{"compound": "cubic perovskite YAlO3", "space_group": "Pm-3m", "experimental value": "YAlO3 (perovskite, Pnma): formation enthalpy = -1813.4 kJ/mol (298 K)", "method": "GGA-PBEsol", "formation enthalpy [eV per atom]": -3.34}